Computed values

## orthorhombic CuBa2O3 in Immm
LDA results
electronic DOS in a window of about ±0.4 eV centered on the Fermi energy: 0.128 states/eV per atom

## tetragonal ZnPt2LaSi in P4/nmm
r2SCAN+SOC results
electronic DOS in a window of about ±0.4 eV centered on the Fermi energy: 0.634 states/eV per atom

## hexagonal close-packed Rh
r2SCAN results
electronic DOS in a window of about ±0.4 eV centered on the Fermi energy: 1.618 states/eV per atom

## hexagonal Au3Sr7 in P6_3mc
optB88-vdW results
electronic DOS in a window of about ±0.4 eV centered on the Fermi energy: 0.830 states/eV per atom

## monoclinic Pd5La3Si in C2/m, silver on the palladium site (12-fold site), 1/20 substitution
MS-B86bl results
electronic DOS in a window of about ±0.4 eV centered on the Fermi energy: 0.510 states/eV per atom

## tetragonal Au6NiMg in P4/mmm, calcium on the magnesium site, 1/4 substitution
r2SCAN+SOC results
electronic DOS in a window of about ±0.4 eV centered on the Fermi energy: 0.488 states/eV per atom

## tetragonal Sc4BBi2 in I4/mmm
r2SCAN+SOC results
electronic DOS in a window of about ±0.4 eV centered on the Fermi energy: 0.600 states/eV per atom

## cubic MgSr3O in Pm-3m, neutral strontium monovacancy, 40-site supercell
r2SCAN results
electronic DOS in a window of about ±0.4 eV centered on the Fermi energy: 0.675 states/eV per atom

## triclinic Cu5Rh2 in P-1, neutral hydrogen in an interstitial position, 28-site supercell
r2SCAN+D3(BJ) results
electronic DOS in a window of about ±0.4 eV centered on the Fermi energy: 0.847 states/eV per atom

## Sc2NbZn in P4/mmm
PBEsol results
remark: doubtful: the average over energy may be far from the value at the Fermi level itself, and can even change the other way
electronic DOS in a window of about ±0.4 eV centered on the Fermi energy: 0.916 states/eV per atom

## orthorhombic PdPtRuTa in Pmmm
r2SCAN+D3(BJ)-ATM results
electronic DOS in a window of about ±0.4 eV centered on the Fermi energy: 0.556 states/eV per atom

## trigonal TiZr2Se3Te3 in P3m1
r2SCAN results
remark: doubtful: the average over energy may be far from the value at the Fermi level itself, and can even change the other way
electronic DOS in a window of about ±0.4 eV centered on the Fermi energy: 0.264 states/eV per atom